Calculated properties

Task: estimate the DFT (r2SCAN) result for Ca3SiN in Pm-3m.
Answer: electron MFP at 300 K 3.960 nm